## tetragonal FeZn (I4/mmm)
DFT-r2SCAN results
nearest neighbours (Fe–Fe): 2.47 Å
nearest neighbours (Fe–Zn): 2.50 Å
nearest neighbours (Zn–Zn): 2.59 Å

## tetragonal AlBaGa2Mg (I-4m2)
DFT-r2SCAN results
nearest neighbours (Ga–Ga): 2.66 Å
nearest neighbours (Ga–Al): 2.76 Å
nearest neighbours (Mg–Ga): 2.76 Å
nearest neighbours (Ba–Ga): 3.48 Å

## tetragonal Ir3La2MgSi4 (P-4m2)
DFT-r2SCAN results
nearest neighbours (Ir–Si): 2.42 Å
nearest neighbours (Mg–Si): 2.58 Å
nearest neighbours (La–Si): 3.23 Å

## orthorhombic PdRhY2 (Pmc21)
DFT-r2SCAN results
nearest neighbours (Y–Rh): 2.81 Å
nearest neighbours (Rh–Pd): 2.87 Å

## orthorhombic Bi3CaTi (Pbcm)
r2SCAN+rVV10 results
nearest neighbours (Ti–Bi): 2.86 Å
nearest neighbours (Bi–Bi): 3.18 Å
nearest neighbours (Ca–Bi): 3.36 Å

## monoclinic Cm4TiO4Se4 (C2/m)
DFT-r2SCAN results
nearest neighbours (Ti–O): 1.90 Å
nearest neighbours (Cm–O): 2.30 Å
nearest neighbours (Ti–Se): 2.65 Å
nearest neighbours (Cm–Se): 3.06 Å

## monoclinic Ba3O9PaV2 (Cm)
r2SCAN+U results
nearest neighbours (V–O): 1.82 Å
nearest neighbours (Pa–O): 2.14 Å
nearest neighbours (Ba–O): 2.82 Å

## tetragonal vanadium disulfide (VS2) (I-4m2)
DFT-r2SCAN results
nearest neighbours (V–S): 2.24 Å